bare Mo(110) versus amorphous Si3N4 with 4.3 NH2 and 4.3 NH per nm², initial uptake of bis(tert-butylimido)bis(dimethylamido)molybdenum after the inhibitor (dimethylamino)trimethylsilane (100 Pa; a layer with a one-molecule gap in each cell wherever it stays), 10 Pa precursor partial pressure
functional: transition-state theory on rev-vdW-DF2//r²SCAN+rVV10 (no better than guessing on published processes)
remark: this method missed its lab check on sticking probabilities; first steps on ideal surfaces, not a film's selectivity; one patch of a glass that a learned potential made; the slab has a lower form; this approach missed its lab check on selectivity; uptake on Mo(110) may be too high
log10 uptake rate on Mo(110) minus log10 uptake rate on Si3N4 at 150 °C: 6.9
log10 uptake rate on Mo(110) minus log10 uptake rate on Si3N4 at 250 °C: 7.3
log10 uptake rate on Mo(110) minus log10 uptake rate on Si3N4 at 350 °C: 7.6